compound; symmetry; system; method; remark; result
the reaction N2H4* + O* → NH2NH* + OH* on Mo(110); -; -; rev-vdW-DF2; the barrier may be too low, as DFT didn't follow the whole path; "transition-state N–H bond length for the bond being broken 1.39 Å; length of the forming H-O bond in the transition state 1.14 Å; TS imaginary mode frequency with a frozen slab (absolute value) 652 cm-1; total net Bader charge of the adsorbed species in the TS geometry -1.05 e; ZPE correction to the forward barrier -0.13 eV"
protonolysis reaction HfF4(g) + HI(g) → HfF3I(g) + HF(g); -; -; r²SCAN-D4//ωB97X-D3(BJ); "the same calculation in ωB97M-V missed its lab check on activation energies; the saddle lies below the separated products"; activation enthalpy at 298 K relative to the separated reactants on the singlet surface 14.5 kJ mol⁻¹
the intermediate in the aqueous oxidation of the Si-Si bond of SiH(SiH3)2-SiH3 (a cluster model of silicon) by HO2⁻; -; "3 further explicit waters, etchant at 1 mol/L, multistep oxidation; at this point: with the bond whole"; ωB97M-V/SMD//B3LYP-D4; -; "Wiberg bond index of the Si–Si bond to the leaving group 0.91; net atomic charge of the silicon centre from intrinsic atomic orbitals -0.04 e; q_IAO(leaving Si) 0.54 e"
pseudomorphic Ir/Pt(111); -; -; r²SCAN+rVV10; "this method missed its lab check on wetting; the slab's magnetism may be an artefact"; "differential formation energy per atom of monolayer 1, unstrained bulk metal reference (wetting if negative) 0.60 eV; incremental formation energy per atom of layer 2 vs. unstrained bulk metal -0.09 eV; incremental formation energy per atom of layer 3 vs. unstrained bulk metal 0.00 eV; Δγ for the first monolayer, bulk-metal reference 1.43 J/m²; adsorption energy per atom of the first monolayer, free-atom reference (positive = exothermic) 6.98 eV; subsurface burial energy of the first monolayer, per atom (negative if burial is favored) -0.41 eV"
RuAl(110) slab with one C atom substituted at the Ru site 4.2 Å below its Al/Ru-terminated surface; -; C does not stay on-site when relaxed; rev-vdW-DF2; this method missed its lab check on pure metals; reaction energy for C substitution on the Ru site, consuming CH4(g) and producing 2 H2(g) and Ru(s) 3.90 eV
diffusion of the Si self-interstitial along the coincidence interface of Pnma NiSi(010) with two sheets of graphene; -; 4:21 surface unit cell match, twist angle 12.6°, graphene strain 2.4% and 1%; RPBE+D4; "the same calculation in r2SCAN missed its lab check; an idealized interface"; "energy barrier to migration along [100] 0.70 eV; energy barrier to migration along [00-1] 0.70 eV"
4H-SiC; -; zinc replacing silicon (ZnSi), 4H crystal, h site of the Si sublattice, uncharged defect, spin 2S = 2; HSE06 (partly with r²SCAN force constants) + T-matrix; "not checked against measurements; leaves out scattering by the defect's spin or reorientation; rough, as its electronic state depends on the k-points"; phonon-scattering resonance frequency f_res 4.6 THz
N–Si bond cleavage in adsorbed SiN, leaving N* and Si*, on Al3Ta(110) with Al termination; -; -; harmonic transition-state theory on RPBE//rev-vdW-DF2; a lower minimum than the products' lies just after the saddle; base-10 logarithm of the per-site reverse rate constant in s⁻¹ at 300 °C and unit coverages 12.2
polar o-ZrO2 with 18.8% of the cations replaced by Bi and 4.69% of the O sites left vacant as compensation; -; no applied stress, random alloy modelled by one Zr26Bi6O61 SQS, single-domain, axis convention: 1 the longest axis, 3 parallel to P on the fluorite-referenced branch; r²SCAN+rVV10; "not checked against measurements; a more distorted form of the stress-free polar phase is lower"; "e33 -1.19 C/m²; e31 -1.85 C/m²; e32 -2.09 C/m²; e15 -0.43 C/m²; e24 0.47 C/m²"
vanadium on Mo's site beside O on S's site in free-standing monolayer 2H-MoS2; -; -; DFT-HSE06; such values missed their lab check; "(+1/0) CTL above the VBM -0.16 eV; (+1/0) CTL below the CBM 2.38 eV; vacuum-referenced (+1/0) charge transition level -6.53 eV; (0/-1) CTL above the VBM 0.88 eV; (0/-1) CTL below the CBM 1.34 eV; vacuum-referenced (0/-1) charge transition level -5.50 eV"
Al in place of Hf paired with a vacancy of O at the 180° domain wall on (010) in polar orthorhombic (Pca21) HfO2; -; with the tetragonal pattern reversed and the polar layers in register, which is locally Pbca, charge +1, defect at (0, 0, 0) and (0.25, -0.25, -0.25) of the non-polar parent's cell, 3-fold O site, one defect per 53 Å² of wall; r²SCAN+rVV10; "not checked against measurements; uncorrected for its images' field, which can attract the wall"; "E_b to the domain wall (positive if attractive) -0.004 eV; abs(ΔE) between the two domains 0.742 eV"
amorphous TiO2 with 4.1 OH per nm²; -; "reaction O-[C5H13O2Si]* + HfCl4 → O-HfCl3* + [C5H13O2Si]Cl* at a full inhibitor layer of trimethoxy(propyl)silane (bound by Si(nPr)(OMe)3 + H* → SiC5H13O2* + CH4O; 2.0 per nm²), 1.46 nm² cell, gas at 10 Pa"; transition-state theory on rev-vdW-DF2//r²SCAN+rVV10; "not checked against measurements; from a constrained structure, not a true saddle; one patch of a glass that a learned potential made; the top may be a constrained point on the way into the layer; with estimated vibrations"; log10(k/s⁻¹) from the adsorbed state at 250 °C 5.4
Ni2ZrAl; Fm-3m; -; RPBE + Boltzmann transport; "the same calculation in r2SCAN missed its lab check; the lattice has imaginary phonons at 295 K in one or more functionals; the mean free path is too short for Boltzmann transport to be reliable"; "phonon contribution to the electrical resistivity at 295 K 59.3 μΩ·cm; phonon contribution to the electrical resistivity at 373 K 74.4 μΩ·cm; phonon contribution to the electrical resistivity at 673 K 124 μΩ·cm"
adsorbed HBr on bare Ti(0001); -; molecular adsorption, coverage 0.84 nm⁻²; vdW-DF2; at best metastable, as a reacted form is lower in r2SCAN+rVV10; shortest adsorbate–surface Br–Ti distance 2.80 Å
Si(100)-(2×1), with one H on each dimer atom; -; "etch step (*Ge)2(*SiH)SiH + F2(g) → (*Ge)2SiHF + *SiHF (F2 breaking the Si-Si dimer bond; Ge in place of two of the site's Si neighbours), 1.18 nm² cell"; HSE06-D3(BJ)//r²SCAN+rVV10; not checked against measurements; "ΔE_rxn (separated reactants → product) -7.73 eV; E_rxn at the lowest-energy site found, separated reactants → product -7.79 eV"
product complex of the gas-phase reaction Hf(N(CH3)2)3Cp + SiH(NH2)3 → HfH(N(CH3)2)2Cp + Si(NH2)3(N(CH3)2); -; "singlet; second reactant: a molecular model of a hydride on nitride; surface modeled: silicon nitride"; ωB97X-D3(BJ); -; "separation of the silicon and nitrogen atoms between which the reaction forms a bond 1.81 Å; Mayer bond index of the Si-N bond that the reaction creates 0.86"
the aqueous equilibrium [Ru(H2O)6]³⁺ + C10H12N2O8⁴⁻ ⇌ [Ru(C10H12N2O8)(H2O)]⁻ + 5 H2O; -; ligand, in any protonation state: ethylenediaminetetraacetate; r²SCAN-D4/SMD//B3LYP-D4 with 12 explicit outer waters; "the same calculation in ωB97M-V/SMD missed its lab check; the method's mean absolute error on like measurements is 1.9 log units; a structure keeps a stray imaginary mode"; log10 of the association constant at 25 °C 47.4
the aqueous cleavage of the Si-C bond of SiF3-CH3 (a cluster model of a low-k organosilicate) by HF with H3O⁺; -; 3 further explicit waters, etchant at 1 mol/L, its parts already together, associative path; ωB97M-V/SMD//B3LYP-D4; this method missed its lab check; "ΔG‡ component at 25 °C from the electronic energy in vacuum 121.2 kJ mol⁻¹; continuum solvation contribution to the Gibbs energy of activation at 25 °C -30.5 kJ mol⁻¹; zero-point energy contribution to the Gibbs free energy of activation at 25 °C 7.3 kJ mol⁻¹; thermal enthalpy part of the Gibbs energy barrier at 25 °C 0.2 kJ mol⁻¹; entropy correction (-TΔS) to the Gibbs activation energy at 25 °C 53.2 kJ mol⁻¹"
a-SiO2 with an OH site density of 4.1 sites/nm²; -; Si2Cl6 adsorbed, supercell area 1.45 nm², p_gas = 10 Pa; transition-state theory on r²SCAN+rVV10; "not checked against measurements; one patch of a glass that a learned potential made; the slab has a lower form"; base-10 logarithm of the equilibrium fractional coverage of the intact adsorbate at 250 °C, without reactions -6.5
gas-phase dissociative electron attachment e⁻ + MoO2Cl2(SMe2) → MoOCl2(SMe2)⁻ + O; -; -; B2GP-PLYP-D3(BJ)//ωB97X-D3(BJ); not checked against measurements; thermodynamic energy threshold E_thr at 0 K 4.36 eV
amorphous InGaZnO4; -; "O atom (bonded to 1 In and 2 Ga; 2.89 Å from the defect) at interstitial H (charge -1; as H on metal; nearest metals In at 1.9 Å, In at 2.0 Å, Ga at 3.2 Å, Ga at 3.3 Å and Ga at 3.4 Å)"; DFT-r2SCAN; "such values missed their lab check; a learned potential made the glass; usually not the lowest form at this charge; includes a lasting rearrangement of the glass"; "nuclear quadrupole coupling constant C_Q of ¹⁷O 5.49 MHz; asymmetry η_Q of the quadrupole coupling tensor 0.28"
C; Fd-3m; cobalt in an interstitial position (Co_i), net charge -1 e; DFT-PBEsol; from a small supercell, whose images affect the defect strongly; "d_Co–C (3 nearest C) 1.73 Å; longitudinal force constant Φ_L(Co–C) for the 3 C atoms nearest to Co 26.7 eV/Å²; Co–C distance (4th to 6th nearest C atoms) 1.79 Å; k_stretch(Co–C) for the 4th–6th nearest C 20.1 eV/Å²; Co–C distance (7th nearest C atom) 1.94 Å; Co–C stretching force constant for the 7th nearest C atom 13.4 eV/Å²"
Li4RhH5; I4/mmm; r2SCAN structure; r²SCAN with spin–orbit coupling + Boltzmann transport with a constant mean free path; the same calculation in r2SCAN missed its lab check; "apparent carrier density 1/(e·abs(⟨R_H⟩)) at 295 K 2.94 ×10²² cm⁻³; μ_Hall/ℓ (T = 295 K, MFP ℓ in nm) 1.17 cm2/V·s"
CrO2I + I⁺ dissociation channel of the isolated, rearranged CrO2I2⁺ ion; -; -; ωB97M-V//ωB97X-D3(BJ); "not checked against measurements; unsure, as CCSD(T) disagrees; the double hybrid and the other functionals disagree; includes a large, rough spin-orbit shift"; energy change on dissociation at 0 K 2.40 eV
reaction C2H6* → C2H5* + H* on Si-terminated ZrSi2(021) (axes c < a < b); -; -; rev-vdW-DF2; the barrier may be too low, as DFT didn't follow the whole path; "transition-state C–H bond length for the bond being broken 1.75 Å; TS imaginary mode frequency with a frozen slab (absolute value) 303 cm-1; total net Bader charge of the adsorbed species in the TS geometry -0.79 e; ZPE correction to the forward barrier -0.14 eV"
the reaction Rh(C2H4)2(Cp)* → Rh(C2H4)2* + (Cp)* on Si-terminated MnP-type RhSi(011) (axes b < a < c); -; -; rev-vdW-DF2; "this method missed its lab check; DFT didn't follow the whole path; the saddle is mainly another motion than the bond's breaking"; "activation energy from the adsorbed reactant 0.61 eV; transition-state energy relative to the gas-phase reactant -0.35 eV"
YSi; Cmcm; Y excess of 0.2 at.%; r²SCAN + transition-state theory with r²SCAN vibrations; "this method missed its lab check on diffusion in compounds; a lower path may exist"; "-d ln D/d(1/k_BT) at 300 °C, D being the net-transport (not tracer) diffusivity of Si along b 4.12 eV; log10 D_Si (cm²/s) at 100 °C, ∥ b, net transport, not tracer -56.9; log10 D_Si (cm²/s) at 300 °C, ∥ b, net transport, not tracer -37.4; log10 D_Si (cm²/s) at 400 °C, ∥ b, net transport, not tracer -32.0; pre-exponential D_0 for net mass transport of Si along [010], non-tracer 0.07 cm²/s; b-axis diffusion activation volume of Si for net transport, not tracer diffusion 0.93 atomic volumes"
Cl atom transfer from adsorbed SiCl2 to the Si-terminated (112) surface of tetragonal WSi2, leaving SiCl*; -; -; optB88-vdW//rev-vdW-DF2; not checked against measurements; reaction energy with each species adsorbed separately -0.25 eV
inward migration of atomic hydrogen at the (111) surface of rhodium; -; the most weakly bound atom of an adsorbed layer of 14.2 H atoms/nm² (8 per cell), with the others left on the surface, from its most stable site up to 2.15 Å deep to that 2.15 to 4.3 Å deep, no tunneling; rev-vdW-DF2 + harmonic transition-state theory; not checked against measurements; "log₁₀ rate constant (s⁻¹) at 200 °C 6.8; log₁₀ rate constant (s⁻¹) at 300 °C 7.9; log₁₀ rate constant (s⁻¹) at 400 °C 8.6"
gas-phase HfClBr3 fragmenting into HfBr3 and atomic chlorine; -; -; PBE0-D3(BJ)//ωB97X-D3(BJ); not checked against measurements; bond dissociation energy D_0 5.18 eV
single gas-phase pair of neutral B and F atoms; -; lowest electronic state found, classical scattering, repulsive part of the potential, vs. center-of-mass energy; scalar-relativistic Hartree-Fock; not checked against measurements; "momentum transfer cross-section σ_mt at a collision energy of 100 eV 1.16 Å²; momentum transfer cross-section σ_mt at a collision energy of 300 eV 0.624 Å²; momentum transfer cross-section σ_mt at a collision energy of 1000 eV 0.219 Å²; momentum transfer cross-section σ_mt at a collision energy of 3000 eV 0.0710 Å²"
CH3CH(CH3)NCH adsorbed on Al/Co-terminated CoAl(110); -; -; rev-vdW-DF2; this method missed its lab check; formation energy w.r.t. CH4(g) + NH3(g) + H2(g) 2.25 eV